DFT results

Task: estimate the DFT (LDA) result for the (100) surface of Rh3In [Pmmn] (4.5 Å film).
Answer: density of states within about 0.2 eV of the Fermi level 1.195 states/eV per atom